Calculated properties

## MgHfAg4 (Cmmm)
DFT-LDA results
electronic DOS in a window of about ±0.4 eV centered on the Fermi energy: 0.387 states/eV per atom

## Na2SnZrSe4 (P2/m)
DFT-LDA results
lowest optical phonon frequency at Γ (imaginary shown as negative): 54.86 cm^-1

## CoIr3Sb4TeSe3 (R3)
DFT (r2SCAN) results
heat of formation: -0.42 eV/atom

## V2Nb4C3 (P-3m1)
PET-OMAD-S (machine-learned potential) results
lowest optical phonon frequency at Γ (imaginary shown as negative): 39.07 cm^-1